First-principles data

Task: estimate the r2SCAN+D4 result for SiPH6Br in Cm.
Answer: volumetric mass density 1.78 g/cm^3 and energy relative to competing phases 11 meV/atom

Task: estimate the r2SCAN+rVV10 result for orthorhombic potassium calcium trichloride.
Answer: volumetric mass density 2.21 g/cm^3, energy relative to competing phases -13 meV/atom and atomization energy per atom 4.04 eV/atom
As measured, KCaCl3 (Pnma) has a density of 2.155 g/cm³ (chlorocalcite, calculated from unit cell, X-ray).